{"compound": "InGa5Al2As8", "space_group": "R3m", "system": "neutral As vacancy (site 5 of 8), 48-atom cell", "method": "r2SCAN meta-GGA", "remark": "doubtful", "net spin magnetization integrated over the cell [μB]": 1}
{"compound": "CaSbO4", "space_group": "P-1", "system": "Cl substituting for O (site 2 of 4), 1 in 16", "method": "r2SCAN meta-GGA", "net spin magnetization integrated over the cell [μB]": 1, "maximum local spin moment [μB]": 0.154}
{"compound": "Ba6Ni5O15", "space_group": "R32", "system": "Co substituting for Ni (site 3 of 3), 1 in 5", "method": "LAK", "remark": "doubtful: the moment doesn't fit the electron count, so bands are partly filled on this k-mesh", "net spin magnetization integrated over the cell [μB]": 5.95, "maximum local spin moment [μB]": 2.729}
{"compound": "TaOCl2Br", "space_group": "C2/m, No. 12", "system": "selenium substitutional on chlorine (2-fold site), substituted fraction x = 1/12", "method": "DFT-LDA", "net spin magnetization integrated over the cell [μB]": 1, "maximum local spin moment [μB]": 0.725}
{"compound": "rock salt SrO", "system": "iridium substitutional on strontium, substituted fraction x = 1/27", "method": "MS-PBEl", "net spin magnetization integrated over the cell [μB]": 1, "maximum local spin moment [μB]": 0.799}
{"compound": "β-Ga2O3", "space_group": "C2/m, No. 12", "system": "nickel substitutional on gallium (4-fold site), substituted fraction x = 1/12", "method": "DFT (PBEsol)", "net spin magnetization integrated over the cell [μB]": 3, "maximum local spin moment [μB]": 1.784}
{"compound": "pyrite-type SnO2", "space_group": "Pa-3", "system": "Y substituting for Sn, 1 in 8", "method": "DFT-LDA", "net spin magnetization integrated over the cell [μB]": 1.004, "maximum local spin moment [μB]": 0.076}
{"compound": "ordered MoS1.25Se0.5Te0.25", "system": "neutral vacant molybdenum site (next to 5 S and 1 Te) in a sheet, supercell size: 36 atoms", "method": "DFT-LDA", "remark": "doubtful", "net spin magnetization integrated over the cell [μB]": 0.000}
{"compound": "Li4CuCl5", "space_group": "R3m", "system": "neutral Cl vacancy (site 4 of 5), 40-atom cell", "method": "BEEF-vdW", "net spin magnetization integrated over the cell [μB]": 1.001, "maximum local spin moment [μB]": 0.013}
{"compound": "AlWO4", "space_group": "C2/m, No. 12", "system": "antimony substitutional on tungsten, substituted fraction x = 1/6", "method": "HSE06 hybrid DFT", "remark": "doubtful", "net spin magnetization integrated over the cell [μB]": 1}
{"compound": "FeLa2LiO6", "space_group": "R-3, No. 148", "system": "sulfur substitutional on oxygen, 16.7% S substitution", "method": "r2SCAN meta-GGA", "remark": "not the ground state", "net spin magnetization integrated over the cell [μB]": 3, "maximum local spin moment [μB]": 2.508}
{"compound": "CrTi2ZrN4", "space_group": "R3m", "system": "P substituting for N (next to 3 Cr and 3 Ti), 1 in 16", "method": "HSEsol", "net spin magnetization integrated over the cell [μB]": 8.99, "maximum local spin moment [μB]": 2.500}
{"compound": "ordered Ga0.2Al0.8N", "space_group": "Cm, No. 8", "system": "neutral vacant nitrogen site (site 2 of 5), supercell size: 50 atoms", "method": "r2SCAN meta-GGA", "net spin magnetization integrated over the cell [μB]": 1, "maximum local spin moment [μB]": 0.074}
{"compound": "ordered In0.375Ga0.625P0.875As0.125", "space_group": "Pmm2, No. 25", "system": "neutral indium-on-phosphorus antisite defect (site 1 of 7), supercell size: 32 atoms", "method": "DFT-LDA", "remark": "doubtful", "net spin magnetization integrated over the cell [μB]": 0.000}
{"compound": "benitoite-type BaSi4O9", "system": "tungsten substitutional on silicon (4-fold site), substituted fraction x = 1/8", "method": "DFT (PBEsol)", "net spin magnetization integrated over the cell [μB]": 2, "maximum local spin moment [μB]": 0.903}
{"compound": "rhombohedral TiBaO3", "system": "copper substitutional on titanium, substituted fraction x = 1/9", "method": "r2SCAN+D3(BJ)-ATM", "net spin magnetization integrated over the cell [μB]": 2.999, "maximum local spin moment [μB]": 0.993}